{"compound": "ordered Sn0.75Si0.25O2", "space_group": "R-3", "system": "+1% equibiaxial strain in (0001)", "method": "PBEsol", "remark": "doubtful", "mh* (harmonic average over directions) [m_e]": 2.056}